BaPb2O3 in C2/c, #15 / r²SCAN / D_calc: 7.622 g/cm3 / mean NN distance: 2.270 Å / unit-cell parameter a: 5.785 Å / length of lattice vector b: 11.16 Å / lattice parameter c: 8.098 Å / cell angle beta (conventional cell): 91.59 degrees
KLi2CuO2 in I4/mmm, #139 / r²SCAN / D_calc: 3.211 g/cm3 / mean NN distance: 2.064 Å / unit-cell parameter a: 4.015 Å / lattice parameter c: 9.530 Å / average distance from the Li site to its 4 nearest neighbors: 2.094 Å
Nb7Pt in I4/mmm, #139 / r²SCAN / D_calc: 10.00 g/cm3 / mean NN distance: 2.813 Å / unit-cell parameter a: 4.621 Å / lattice parameter c: 13.15 Å / average Nb-site bond length (first coordination sphere): 2.987 Å
Cs4AgI3 in Cmmm, #65, under 8 GPa / r²SCAN / D_calc: 5.540 g/cm3 / mean NN distance: 3.389 Å / shortest center-to-vertex distance in the Ag coordination polyhedron: 3.307 Å / distance from Ag to its farthest first-shell neighbor: 3.416 Å / volume change: -34.46 %
chalcopyrite ZnGeP2 / PBEsol / D_calc: 4.212 g/cm3 / mean NN distance: 2.336 Å / unit-cell parameter a: 5.426 Å / lattice parameter c: 10.71 Å / average distance from the Ge site to its 4 nearest neighbors: 2.333 Å; vs expt.: density 4.04 g/cm³ (chalcopyrite, 298 K), a = 5.465, c = 10.771 Å (chalcopyrite)
Al2Ga3P4Sb in R3m / r²SCAN / D_calc: 3.850 g/cm3 / mean NN distance: 2.387 Å / unit-cell parameter a: 3.956 Å / lattice parameter c: 48.57 Å / average Ga-site bond length (first coordination sphere): 2.421 Å
Li3PS3 in R3m, #160 / HSE06 / D_calc: 1.927 g/cm3 / mean NN distance: 2.265 Å / unit-cell parameter a: 10.20 Å / lattice parameter c: 4.246 Å / average distance from the Li site to its 14 nearest neighbors: 3.217 Å
Ti3Zn2Al in P4/mmm / r²SCAN / D_calc: 5.400 g/cm3 / mean NN distance: 2.777 Å / unit-cell parameter a: 2.815 Å / lattice parameter c: 11.69 Å / average distance from the Al site to its 12 nearest neighbors: 2.814 Å
Rb2Cu2SeTe in P-6m2, #187 / HSE06 / D_calc: 4.739 g/cm3 / mean NN distance: 2.888 Å / unit-cell parameter a: 4.391 Å / lattice parameter c: 10.59 Å / average distance from the Rb site to its 12 nearest neighbors: 3.666 Å
CuInTe2 in I-42d / PBEsol / D_calc: 6.078 g/cm3 / mean NN distance: 2.620 Å / unit-cell parameter a: 6.183 Å / lattice parameter c: 12.39 Å / average bond length from Te to its 4 closest atoms: 2.686 Å; vs expt.: density 6 g/cm³ (chalcopyrite), a = 6.195, c = 12.39 Å (chalcopyrite)
TlErTe2 in R-3m / PBEsol (remark: not the ground state) / D_calc: 7.987 g/cm3 / mean NN distance: 3.131 Å / average distance from the Tl site to its 6 nearest neighbors: 3.354 Å; vs expt.: density 7.58 g/cm³ (α-NaFeO2 type, X-ray density)
Sb3GaS4Te2 in Cm, #8 / r²SCAN / D_calc: 3.978 g/cm3 / mean NN distance: 2.471 Å / unit-cell parameter a: 12.68 Å / length of lattice vector b: 3.715 Å / lattice parameter c: 15.51 Å / cell angle beta (conventional cell): 110.7 degrees
Hf3SnSe8 in P-3m1, #164 / r2SCAN+D3(BJ) / D_calc: 6.933 g/cm3 / mean NN distance: 2.677 Å / unit-cell parameter a: 7.569 Å / lattice parameter c: 6.208 Å / average bond length from Sn to its 6 closest atoms: 2.713 Å / average bond length from Hf to its 6 closest atoms: 2.675 Å
Ge3S2Se4 in P3m1 / r2SCAN+D3(BJ) / D_calc: 5.057 g/cm3 / mean NN distance: 2.496 Å / unit-cell parameter a: 3.533 Å / lattice parameter c: 18.16 Å / average distance from the Ge site to its 6 nearest neighbors: 2.505 Å
Y3O4Br in P4/mmm, #123 / r²SCAN / D_calc: 4.950 g/cm3 / mean NN distance: 2.357 Å / unit-cell parameter a: 3.906 Å / lattice parameter c: 9.030 Å / average Y-site bond length (first coordination sphere): 2.271 Å
YTa2Ge2 in I4/mmm, #139 / r²SCAN / D_calc: 10.21 g/cm3 / mean NN distance: 2.677 Å / unit-cell parameter a: 4.027 Å / lattice parameter c: 11.96 Å / average distance from the Y site to its 8 nearest neighbors: 3.104 Å
Cd3Al3SbAs2Se3 in Cm, #8 / r²SCAN / D_calc: 4.831 g/cm3 / mean NN distance: 2.505 Å / unit-cell parameter a: 7.265 Å / length of lattice vector b: 12.59 Å / lattice parameter c: 7.371 Å / cell angle beta (conventional cell): 109.1 degrees
La4Zn4As3P in Imm2, #44 / r²SCAN / D_calc: 6.709 g/cm3 / mean NN distance: 2.668 Å / unit-cell parameter a: 4.180 Å / length of lattice vector b: 17.57 Å / lattice parameter c: 7.234 Å / average bond length from As to its 3 closest atoms: 2.426 Å
Ga4P2BiSb in P-4m2 / r²SCAN / D_calc: 5.592 g/cm3 / mean NN distance: 2.483 Å / unit-cell parameter a: 4.119 Å / lattice parameter c: 11.75 Å / average Ga-site bond length (first coordination sphere): 2.490 Å
Cs2VMnF6 in Fm-3m, #225 / HSE06 / D_calc: 5.004 g/cm3 / mean NN distance: 2.328 Å / unit-cell parameter a: 8.639 Å / average distance from the Cs site to its 12 nearest neighbors: 3.054 Å
BaTiMnSb2O in Pmmm / r²SCAN / D_calc: 6.008 g/cm3 / mean NN distance: 2.552 Å / unit-cell parameter a: 3.982 Å / length of lattice vector b: 4.384 Å / lattice parameter c: 7.911 Å / average distance from the Sb site to its 4 nearest neighbors: 2.852 Å
Mo5W4 in P-3m1, #164 / r²SCAN / D_calc: 14.23 g/cm3 / mean NN distance: 2.727 Å / unit-cell parameter a: 4.472 Å / lattice parameter c: 8.184 Å / average distance from the Mo site to its 8 nearest neighbors: 2.735 Å
BeZn4S5 in R3m / r²SCAN / D_calc: 3.856 g/cm3 / mean NN distance: 2.262 Å / unit-cell parameter a: 3.740 Å / lattice parameter c: 45.94 Å / average distance from the S site to its 4 nearest neighbors: 2.294 Å
NiAgTe in F-43m, #216 / r²SCAN / D_calc: 8.594 g/cm3 / mean NN distance: 2.643 Å / unit-cell parameter a: 6.103 Å / average distance from the Ag site to its 4 nearest neighbors: 2.643 Å